Simulation summary

| Formula | Symmetry | Case | observed | Theory | Result |
|---|---|---|---|---|---|
| hcp Cu | - | - | - | vdW-DF | lowest optical phonon at the zone centre (negative if imaginary) 79.97 cm⁻¹ |
| GeBi₂Sb₂Te₇ | P3̄m1, no. 164 | +3% uniaxial strain along [11-20] | - | rev-vdW-DF2 | mean transverse strain -0.965 % |
| AgCu₂Sn | F4̄3m, no. 216 | - | - | LDA | volume 15 Å³/atom |
| wurtzite ZnS | - | +1% uniaxial strain along [0001] | unstrained ZnS (2H, P63mc): band gap 3.91 eV (2 K, gap at Gamma) | PBE | calculated smallest direct gap 2.018 eV |